DFT results

Task: estimate the transition-state theory on optB88-vdW//r2SCAN+rVV10 result for the reaction Hf(MeCp)2Me(OMe) → Hf(MeCp)2(OMe)* + Me* (Hf(MeCp)2Me(OMe) = methoxo(methyl)bis(methylcyclopentadienyl)hafnium) on bare a-HfO<sub>2</sub> (surface cell area 1.19 nm², p = 10 Pa) (remark: r2SCAN+rVV10 missed its lab check on sticking probabilities; crowded by its periodic images; no saddle was found; one patch of a glass that a learned potential made; the adsorbed molecule has a nearly broken bond).
Answer: log10 of the forward rate per site in s⁻¹, ignoring the reverse reaction (250 °C) 4.1